## atomic oxygen on a Co monolayer on Ni/Co(0001) at a strain of +1%
r²SCAN (four layers) results
O adsorption energy at 1/4 ML: -2.98 eV
O adsorption energy from 1/4 to 1/2 ML: -1.91 eV
change in work function at 1/4 ML: 0.29 eV
upright O vibration at 1/4 ML: 478 cm⁻¹